Computed values

formula & space group & system & functional & volume [Å3/atom] \\
\hline
MgGeN$_{2}$ (magnesium germanium nitride) & #166 & +1% equibiaxial strain in (0001) & PBEsol & 9.6 \\
spinel cadmium gallate & #227 & - & PBEsol & 11.5 \\